Calculated properties

Bi3Te2Se in P-3m1; r2SCAN+rVV10; Bi–Se nearest-neighbor distance: 2.91 Å; smallest bismuth–bismuth separation d_min: 3.03 Å; Bi–Te nearest-neighbor distance: 3.05 Å
CsRbCaBr4 in I4mm; r2SCAN+rVV10; Ca–Br nearest-neighbor distance: 2.80 Å; Rb–Br nearest-neighbor distance: 3.42 Å; Cs–Br nearest-neighbor distance: 3.46 Å
Tm2YbSe4 in Pnma; r2SCAN+rVV10; Tm–Se nearest-neighbor distance: 2.78 Å; Yb–Se nearest-neighbor distance: 2.93 Å
C17H13ClN4O in P-1; r2SCAN+rVV10; H–O nearest-neighbor distance: 0.97 Å; H–N nearest-neighbor distance: 1.03 Å; C–H nearest-neighbor distance: 1.08 Å; C–N nearest-neighbor distance: 1.16 Å; smallest carbon–carbon separation d_min: 1.37 Å; C–Cl nearest-neighbor distance: 1.74 Å
Sr2Au6SnSi in Pmmn; r2SCAN meta-GGA; Au–Si nearest-neighbor distance: 2.35 Å; Au–Sn nearest-neighbor distance: 2.64 Å; Sr–Si nearest-neighbor distance: 3.35 Å
Pd8BiSe2 in P-1; r2SCAN meta-GGA; Pd–Se nearest-neighbor distance: 2.44 Å; Pd–Bi nearest-neighbor distance: 2.74 Å
Ca8GaSn2 in C2/m; r2SCAN meta-GGA; Ca–Ga nearest-neighbor distance: 3.10 Å; Ca–Sn nearest-neighbor distance: 3.19 Å
Ca3Pd4In7 in C2/m; r2SCAN meta-GGA; Pd–In nearest-neighbor distance: 2.70 Å; Ca–Pd nearest-neighbor distance: 3.17 Å